According to r2SCAN meta-GGA, CoAl₆Ge₂ (space group P6̄2m) has a resistivity at 300 K (a) of 24 μΩ cm and a resistivity at 300 K (c) of 7.9 μΩ cm. At the r2SCAN meta-GGA level, Sr₃ZnIn (space group Cmcm) shows a resistivity at 300 K (a) of 79 μΩ cm, a resistivity at 300 K (b) of 62 μΩ cm and a resistivity at 300 K (c) of 74 μΩ cm. According to r2SCAN meta-GGA, PtSnSi (space group R-3m) has a resistivity at 300 K (a) of 14 μΩ cm and a resistivity at 300 K (c) of 28 μΩ cm. At the r2SCAN meta-GGA level, SrPdIn (space group Pnma) shows a resistivity at 300 K (a) of 32 μΩ cm, a resistivity at 300 K (b) of 16 μΩ cm and a resistivity at 300 K (c) of 40 μΩ cm. According to PBEsol with spin–orbit coupling, HfTi₃N₄ (space group Cmmm) has a resistivity at 300 K (a) of 18 μΩ cm, a resistivity at 300 K (b) of 17 μΩ cm and a resistivity at 300 K (c) of 18 μΩ cm. At the DFT (PBEsol) level, TmFe₄B (space group P6/mmm) shows a resistivity at 300 K (a) of 35 μΩ cm and a resistivity at 300 K (c) of 27 μΩ cm. According to r2SCAN meta-GGA, Ca₂AgSi₃ (space group Fmmm) has a resistivity at 300 K (a) of 31 μΩ cm, a resistivity at 300 K (b) of 74 μΩ cm and a resistivity at 300 K (c) of 54 μΩ cm. At the r2SCAN meta-GGA level, ditungsten nitride (space group P6₃/mmc) shows a resistivity at 300 K (a) of 23 μΩ cm and a resistivity at 300 K (c) of 20 μΩ cm. Experiment gives W2N (β, Fm-3m) a resistivity of 71 μΩ cm (298 K). At the r2SCAN meta-GGA level, BaZn₃ (space group Pmmn) shows a resistivity at 300 K (a) of 28 μΩ cm, a resistivity at 300 K (b) of 35 μΩ cm and a resistivity at 300 K (c) of 210 μΩ cm. At the r2SCAN meta-GGA level, Sc₂InS (space group R3m) shows a resistivity at 300 K (a) of 27 μΩ cm and a resistivity at 300 K (c) of 59 μΩ cm. According to r2SCAN meta-GGA, CaMg2Au (space group Cmcm) has a resistivity at 300 K (a) of 11 μΩ cm, a resistivity at 300 K (b) of 19 μΩ cm and a resistivity at 300 K (c) of 12 μΩ cm. At the r2SCAN meta-GGA level, Ho3Pd4Ge4 (space group Immm) shows a resistivity at 300 K (a) of 52 μΩ cm, a resistivity at 300 K (b) of 96 μΩ cm and a resistivity at 300 K (c) of 91 μΩ cm. At the PBEsol with spin–orbit coupling level, BaAu2 (space group P6/mmm) shows a resistivity at 300 K (a) of 17 μΩ cm and a resistivity at 300 K (c) of 32 μΩ cm. At the PBEsol with spin–orbit coupling level, epsilon-Fe2N-type tungsten semicarbide shows a resistivity at 300 K (a) of 52 μΩ cm and a resistivity at 300 K (c) of 48 μΩ cm. Experiment gives W2C (phase not stated) a resistivity of 80 μΩ cm (approximate). Experiment gives W2C (α) a resistivity of 80 μΩ cm (298 K). At the DFT (PBEsol) level, orthorhombic MnFeP (space group Pnma) shows a resistivity at 300 K (a) of 120 μΩ cm, a resistivity at 300 K (b) of 92 μΩ cm and a resistivity at 300 K (c) of 62 μΩ cm. At the r2SCAN meta-GGA level, YTaB₄ (space group P6/mmm) shows a resistivity at 300 K (a) of 6.9 μΩ cm and a resistivity at 300 K (c) of 14 μΩ cm. At the r2SCAN meta-GGA level, Zr₅CuBi₃ (space group P6₃/mcm) shows a resistivity at 300 K (a) of 87 μΩ cm and a resistivity at 300 K (c) of 28 μΩ cm. According to DFT (PBEsol), Y₂TaNbSi₂ (space group P4̄m2) has a resistivity at 300 K (a) of 31 μΩ cm and a resistivity at 300 K (c) of 45 μΩ cm. According to r2SCAN meta-GGA, NbNi₃ (space group Pmmn) has a resistivity at 300 K (a) of 21 μΩ cm, a resistivity at 300 K (b) of 19 μΩ cm and a resistivity at 300 K (c) of 44 μΩ cm. At the DFT (PBEsol) level, Y₂FeRu₃ (space group R3̄m) shows a resistivity at 300 K (a) of 40 μΩ cm and a resistivity at 300 K (c) of 60 μΩ cm. At the PBEsol with spin–orbit coupling level, Ir₃Cu (space group R3̄m) shows a resistivity at 300 K (a) of 7.7 μΩ cm and a resistivity at 300 K (c) of 12 μΩ cm. According to DFT (PBEsol), Co₄Pd₃ (space group I4/mmm) has a resistivity at 300 K (a) of 3.3 μΩ cm and a resistivity at 300 K (c) of 4.2 μΩ cm. According to DFT (PBEsol), CoPt2 (space group I4/mmm) has a resistivity at 300 K (a) of 3.8 μΩ cm and a resistivity at 300 K (c) of 5.0 μΩ cm. According to r2SCAN meta-GGA, Nb₅Ge₃B (space group P6₃/mcm) has a resistivity at 300 K (a) of 51 μΩ cm and a resistivity at 300 K (c) of 37 μΩ cm.